Crystal  Space group  System  Functional  Remark  Result  experiment
GaAlP<sub>2</sub>  Pmc2<sub>1</sub>  +2.4% uniaxial strain along [001], other dimensions held  PBEsol  -  hole eff. mass (directional harmonic avg.) 0.324 mₑ; strain-induced change in total energy 6.359 meV per atom; uniaxial tensile stress (negative in compression) 4.112 GPa  -
CuGaW<sub>2</sub>O<sub>8</sub>  C2/c  -1% biaxial strain in the (100) plane  PBEsol  -  hole eff. mass (directional harmonic avg.) 1.927 mₑ; strain-induced change in total energy 1.979 meV per atom; avg. in-plane stress (+ = tension) -2.690 GPa  -
NaI  Fm-3m  -4.5% uniaxial strain along [111]  PBEsol  -  hole eff. mass (directional harmonic avg.) 0.696 mₑ; strain-induced change in total energy 3.816 meV per atom; uniaxial tensile stress (negative in compression) -0.767 GPa  -
Pb<sub>2</sub>HfTiO<sub>6</sub>  Pmm2  -  PBEsol  doubtful  hole eff. mass (directional harmonic avg.) 0.531 mₑ  -
TiO2  P42/nmc  -  WC  doubtful  hole eff. mass (directional harmonic avg.) 1.199 mₑ  TiO2 (anatase, I41/amd): hole mass 0.8 m_e
SnSi4C5  I-4m2  -  GFN1-xTB (tight binding)  -  hole eff. mass (directional harmonic avg.) 0.787 mₑ; G<sub>H</sub> 119.7 GPa; Young's modulus (Voigt–Reuss–Hill average) 298.4 GPa; c<sub>11</sub> 409.0 GPa; c<sub>12</sub> 57.38 GPa  -
Sr<sub>2</sub>ZrTiO<sub>6</sub>  Fm-3m  on the lattice of Ba2ZrTiO6  SCAN  -  hole eff. mass (directional harmonic avg.) 1.308 mₑ  -
CsRbF<sub>2</sub>  P4/mmm  -  PBE+D3  doubtful  hole eff. mass (directional harmonic avg.) 1.820 mₑ  -
CdZn5S3Se3  Cm  -  GLLB-SC  -  hole eff. mass (directional harmonic avg.) 0.437 mₑ  -
GaAlAsSb  R3m  -  PBEsol  -  hole eff. mass (directional harmonic avg.) 0.110 mₑ  -
CSiO<sub>4</sub>  Imm2  at 7.5 GPa  mBJ  doubtful  hole eff. mass (directional harmonic avg.) 1.849 mₑ  -
Ti<sub>3</sub>SiC<sub>4</sub>  P-43m  on the lattice of Sn3SiC4  r2SCAN  -  hole eff. mass (directional harmonic avg.) 1.552 mₑ  -
VTaO<sub>4</sub>  P-4m2  -  PBE  doubtful: the gap is so narrow that the bands may be inverted  hole eff. mass (directional harmonic avg.) 2.268 mₑ  -
Ga<sub>6</sub>Se<sub>5</sub>S  -  2D sheet  SCAN  doubtful  hole eff. mass (directional harmonic avg.) 3.277 mₑ  -
GeO  -  sheet  revPBE  -  hole eff. mass (directional harmonic avg.) 1.842 mₑ  -
Cs<sub>2</sub>ClBr  Fm-3m  -  PBEsol  doubtful  hole eff. mass (directional harmonic avg.) 1.157 mₑ  -
HfZr<sub>3</sub>O<sub>8</sub>  Pmm2  -2.4% uniaxial strain along [010], other dimensions held  PBEsol  doubtful  hole eff. mass (directional harmonic avg.) 1.148 mₑ  -
Li2TaNbO6  R-3  -1.2% uniaxial strain along [0001]  rSCAN  doubtful  hole eff. mass (directional harmonic avg.) 1.695 mₑ  -
WMo3S8  Imm2  -  optB88-vdW  -  hole eff. mass (directional harmonic avg.) 0.770 mₑ  -
Mo2SeS3  -  sheet, +1.6% uniaxial strain along a shortest lattice vector  PW91  -  hole eff. mass (directional harmonic avg.) 0.592 mₑ  -
ZnSnO<sub>2</sub>  P4mm  -  r2SCAN  doubtful  hole eff. mass (directional harmonic avg.) 1.101 mₑ  -
SbBN<sub>2</sub>  R3  -  LDA  doubtful  hole eff. mass (directional harmonic avg.) 3.333 mₑ  -
Ga<sub>2</sub>AlN<sub>3</sub>  P3m1  +1% biaxial strain in the (11-20) plane  PBEsol  -  hole eff. mass (directional harmonic avg.) 0.585 mₑ; strain-induced change in total energy 2.613 meV per atom; avg. in-plane stress (+ = tension) 3.900 GPa  -
MgZnO<sub>2</sub>  P3m1  -2.25% uniaxial strain along [11-20], other dimensions held  PBE  -  hole eff. mass (directional harmonic avg.) 0.892 mₑ; strain-induced change in total energy 4.019 meV per atom; uniaxial tensile stress (negative in compression) -4.428 GPa  -
SnSi<sub>7</sub>C<sub>8</sub>  Pm  -  LDA  -  hole eff. mass (directional harmonic avg.) 0.668 mₑ  -
MgSnO<sub>2</sub>  Imma  -  PBE+D3(BJ)  -  hole eff. mass (directional harmonic avg.) 0.474 mₑ  -
K<sub>2</sub>Zn<sub>3</sub>P<sub>2</sub>Br<sub>2</sub>  Ima2  +3% shear strain between [001] and [100]  PBE  -  hole eff. mass (directional harmonic avg.) 1.145 mₑ; strain-induced change in total energy -0.085 meV per atom; σ<sub>shear</sub> -0.044 GPa  -
BaPbZrSnO<sub>6</sub>  Pmmm  -  PBEsol  doubtful  hole eff. mass (directional harmonic avg.) 1.496 mₑ  -
Sn<sub>3</sub>GeO<sub>8</sub>  Pmmm  -  r2SCAN  -  hole eff. mass (directional harmonic avg.) 1.574 mₑ  -
Ta2O5  Cmmm  -3% biaxial strain in the (001) plane  SCAN  -  hole eff. mass (directional harmonic avg.) 2.148 mₑ  -
GeSi<sub>2</sub>  Cm  at 2 GPa  GFN1-xTB (tight binding)  doubtful: the gap is so narrow that the bands may be inverted  hole eff. mass (directional harmonic avg.) 0.274 mₑ  -
In<sub>3</sub>GaSe<sub>4</sub>  P3m1  -  PBE+D3(BJ)  doubtful: the gap is so narrow that the bands may be inverted  hole eff. mass (directional harmonic avg.) 0.102 mₑ  -